DFT (r2SCAN) run on scandium trialuminide in Pm-3m, L1_2 phase, under uniaxial tensile stress along [100] (remark: past the first instability in r2SCAN) finished: shortest Al-Al distance (among the unstrained crystal's neighbours, at the highest stress) = 2.79 Å, longest Al-Al distance (among the unstrained crystal's neighbours, at the highest stress) = 3.31 Å, shortest Al-Sc distance (among the unstrained crystal's neighbours, at the highest stress) = 2.79 Å, longest Al-Sc distance (among the unstrained crystal's neighbours, at the highest stress) = 3.31 Å
scalar-relativistic r2SCAN run on isolated Ar⁰–In⁰ atom pair, lowest-energy electronic state found finished: highest occupied orbital energy (0.6 Å apart) = -3.18 eV, highest occupied orbital energy (0.7 Å apart) = -2.70 eV, highest occupied orbital energy (0.8 Å apart) = -2.70 eV, highest occupied orbital energy (0.9 Å apart) = -2.76 eV, highest occupied orbital energy (1 Å apart) = -2.82 eV, highest occupied orbital energy (1.1 Å apart) = -2.84 eV
r2SCAN+rVV10 run on AlN(0001) with three NH₂ and one NH₃ per four surface Al atoms, reaction Mo(PhEt)2 → Mo(PhEt)* + PhEt (Mo(PhEt)2 = bis(ethylbenzene)molybdenum), A = 1.00 nm² per cell (remark: this method missed its lab check on barriers; a lower path may exist; from a constrained structure, not a true saddle; the polar slab has an unscreened field) finished: activation barrier (from the adsorbed state) = 1.43 eV
ωB97M-V//ωB97X-D3(BJ) run on gaseous AlCl2(StBu), name: (tert-butanethiolato)dichloroaluminium finished: change in the cation's energy on relaxing from the neutral's geometry = -0.50 eV
LC-ωPBE-D3(BJ)/SMD//B3LYP-D4 run on reaction of Si(OH)₃(OAl(OH)₂(H₂O)) with HF in water to yield Si(OH)₄ and AlF(OH)₂(H₂O), undissociated solutes at 1 mol L⁻¹ in pure water, no explicit solvent molecules (remark: checked against only a few measurements; the continuum hydrates HF too weakly) finished: Gibbs energy of reaction at 25 °C = -38.7 kJ/mol
PBEsol ΔSCF on r2SCAN+rVV10 geometries run on monoclinic HfO₂(-111) hydroxylated to 2.3 bridged and 2.3 terminal OH groups/nm², surface O atom (bonded to 3 Hf; 2.0 Å below the surface's top heavy atom; one of 3 alike) (remark: its lab check passed, but had no case like this) finished: core-level O 1s binding energy (from the vacuum level, calibrated to one measured line) = 534.92 eV, core-level O 1s binding-energy shift (relative to the substrate's own line) = -0.43 eV
HSE06 on r2SCAN geometries run on InGaZnO₄ in the amorphous phase, Zn atom (bonded to 5 O; 3.92 Å from the defect) at interstitial H (charge -1; as H on metal; nearest metals Zn at 1.8 Å, Ga at 1.8 Å, In at 2.1 Å, In at 2.7 Å and Zn at 3.1 Å) (remark: such values missed their lab check; a learned potential made the glass; usually not the lowest form at this charge) finished: quadrupole coupling C_Q of ⁶⁷Zn = 29.0 MHz
r2SCAN + a Boltzmann size-effect model run on CaCu5-type YCu₅, (10-11) single crystal, in-plane transport perpendicular to [-12-10], fully diffuse surface scattering (p = 0) (remark: not checked against measurements; its bulk resistivity comes from a calculation that missed its lab check) finished: square-wire resistivity at 295 K (5 nm wide) = 32.4 μΩ cm, square-wire resistivity at 295 K (10 nm wide) = 20.2 μΩ cm, square-wire resistivity at 295 K (20 nm wide) = 14.2 μΩ cm
DFT (r2SCAN) run on a-InGaZnO (In:Ga:Zn = 2:1:3), Zn atom (bonded to 4 O; to 5 O without the defect; 3.66 Å from the defect) at interstitial H (charge +1; as a hydroxyl; nearest metals Zn at 2.3 Å, In at 2.3 Å, Zn at 2.4 Å, Ga at 2.7 Å and Zn at 3.0 Å) (remark: such values missed their lab check; a learned potential made the glass) finished: quadrupole coupling C_Q of ⁶⁷Zn = -18.9 MHz, field-gradient asymmetry η = 0.47
r2SCAN ΔSCF on r2SCAN+rVV10 geometries run on bare NiSi(010), in the setting Pnma, whose b is the shortest axis, surface Si atom (bonded to 4 Ni, and to Ga of the adsorbate; 0.1 Å above the adsorbate-free surface's top heavy atom) beside reacted GaMe3 (split into CH3Ga (on Ni and Si) and 2 × CH3 (on Si)), coverage 0.89 per nm² (remark: its lab check passed, but had no case like this; the thin slab distorts; the surface is metastable, as it has a lower form; other products may be lower) finished: core-level Si 2p3/2 binding energy (from the Fermi level, calibrated to one measured line) = 98.96 eV, core-level Si 2p3/2 binding-energy shift (relative to the substrate's own line) = -0.61 eV, initial-state part of the Si 2p3/2 shift (relative to the substrate's own line) = -0.45 eV, final-state (screening) part of the Si 2p3/2 shift (relative to the substrate's own line) = -0.16 eV
RPBE run on Ru monomer on Mo(110) with a quarter of the first-layer atoms replaced by Ga (remark: the same calculation in r2SCAN+rVV10 missed its lab check on metal adatoms; the added element's arrangement is assumed) finished: adsorption energy from the free atom (negative if bound) = -5.286 eV
LC-ωPBE-D3(BJ)/SMD//B3LYP-D4 run on In–O scission by 2 HF(aq) in the In(OH)₂(H₂O)-OIn(OH)₂(H₂O) cluster representing In₂O₃, pathway with the new ligand coordinating to the metal first, 3 additional explicit waters, preformed etchant complex at 1 mol/L (remark: this method missed its lab check; the change with temperature is unreliable; the metal has fewer neighbors than in many solids, so may react far more easily than its film; the metal may hold too few waters; ωB97M-V's barriers on metals are below measured ones; forms with a further bridge, which can be much lower, were left out) finished: log10 of the Eyring rate per bond in s⁻¹ (80 °C, 1 mol/L of preassociated etchant) = 7.2
RPBE-D3//r2SCAN+rVV10 run on CF₄ on bare TiO₂ anatase (101), adsorbed without dissociation, 0.86/nm² (remark: not checked against measurements) finished: adsorption energy (negative if bound) = -0.12 eV
DFT (r2SCAN) run on C at the coincidence-site interface formed by Ru(0001) and WC-structure TaN(0001) with Ta termination, one impurity atom per 1.01 nm², near-coincidence match of 16:13 surface cells, in-plane rotation 13.9°, misfit accommodated by straining TaN 2.2% and 2.2% (remark: this method missed its lab check; an idealized interface, with no sites tried inside the TaN; the host has moments that may be an artifact; the conductor would break within itself first) finished: Rice-Wang change in the work of separation per solute atom (negative if embrittling) (solute on the TaN fracture surface) = -0.15 eV, change in the work of separation per area (solute on the TaN fracture surface) = -0.02 J/m²
scalar-relativistic PBE0 run on isolated He⁰–He⁰ atom pair, lowest-energy electronic solution found, vs. two non-interacting atoms (remark: the same calculation in r2SCAN missed its lab check on noble gases' repulsion below 80 eV) finished: interaction energy (0.25 Å apart) = 88.04 eV, interaction energy (0.3 Å apart) = 65.09 eV, interaction energy (0.35 Å apart) = 50.76 eV, interaction energy (0.4 Å apart) = 40.52 eV, interaction energy (0.45 Å apart) = 32.89 eV, interaction energy (0.5 Å apart) = 27.02 eV
DFT (r2SCAN) run on amorphous In-Ga-Zn oxide (In:Ga:Zn = 5:1:3), O atom (bonded to 3 In and 1 Ga; 3.25 Å from the defect) at interstitial H (charge -1; as a hydroxyl; nearest metals Ga at 2.4 Å, Ga at 2.5 Å, In at 2.6 Å, Zn at 3.0 Å and In at 3.1 Å) (remark: such values missed their lab check; a learned potential made the glass; it may ionize in a larger cell; metals trap two of the electrons, and in HSE06 such forms are almost never as stable as charge +1; includes a lasting rearrangement of the glass) finished: quadrupole coupling C_Q of ¹⁷O = 2.65 MHz, field-gradient asymmetry η = 0.41